Calculated properties

monoclinic Ga₂Al₃P₅ in Cm (+0.75% uniaxial strain along [100]) was studied in DFT-r2SCAN, where its volume per atom equals 20.5 Å³ per atom. tetragonal Fe₇Pb in I4/mmm was studied in PBEsol+DMFT, where its maximum dynamically screened moment of a d shell in the paramagnetic state equals 2.475 Bohr magnetons and its largest equal-time local magnetic moment of any d shell equals 2.695 Bohr magnetons. Within DFT-PBEsol, tetragonal YbFCl in P4/nmm (at 12 GPa) is found to have a directionally averaged hole effective mass (harmonic mean) of 0.904 mₑ and a median optical excitation energy of 10.66 eV. tetragonal Zr₂NbSb in P4/mmm was studied in BLYP (remark: doubtful: it includes the strain energy of another functional's geometry), where its enthalpy of formation equals -0.25 eV atom⁻¹. orthorhombic SrBF₅ in Pmn2₁ was studied in WC, where its volume per atom equals 11.7 Å³ per atom. Within SCAN0, trigonal CrSCl in P3m1 is found to have a largest local magnetic moment (spin contribution) of 3.111 Bohr magnetons. ZrCo₂Ga Heusler alloy was studied in rMS-RPBEl, where its electronic DOS in a window of about ±0.2 eV centered on the Fermi energy equals 0.353 states/eV per atom, its avg. Fermi velocity vF equals 3.829 10⁵ m/s, its spin polarisation near the Fermi level equals 89.31 % and its largest local magnetic moment (spin contribution) equals 0.718 Bohr magnetons. Within DFT-HSE06, trigonal HfPtS₃Te in P3m1 (+3% uniaxial strain along [0001]) is found to have a calculated lowest direct bandgap of 1.415 eV and a median optical excitation energy of 3.522 eV. Within r²SCAN+rVV10, rhombohedral In₃S₄ in R3̄m is found to have a theoretical density of 5.043 g cm⁻³, a mean nearest-neighbour (NN) spacing of 2.601 Å, an a-axis lattice constant of 3.845 Å, a cell length c of 36.47 Å and an average of the 6 shortest interatomic distances from the In site of 2.706 Å. CoPtGeSi3 in R3m was studied in DFT-r2SCAN, where its enthalpy of formation equals -0.36 eV atom⁻¹. Within DFT (LDA), NbPt2Co in P4/mmm is found to have a calculated Eg of 0.00 eV. orthorhombic MnFe₃Pd₃Ni in Pmm2 (at 4 GPa) was studied in DFT-PBEsol, where its volume per atom equals 12.6 Å³ per atom. rhombohedral Hf₃V₂O₁₀ in R3̄m was studied in OFR2 (remark: doubtful: it includes the strain energy of another functional's geometry), where its enthalpy of formation equals -3.03 eV atom⁻¹. trigonal Nb₃S₄Se₂ in P3m1 was studied in r²SCAN+D3(BJ), where its electronic DOS in a window of about ±0.2 eV centered on the Fermi energy equals 0.896 states/eV per atom. Within DFT-PBEsol, triclinic Ti₂Al₃InN₆ in P1 is found to have an enthalpy of formation of -1.11 eV atom⁻¹. Within HSE06+D3(BJ), orthorhombic WS₃ in Pbcn (at 1 GPa) is found to have a calculated lowest direct bandgap of 1.289 eV.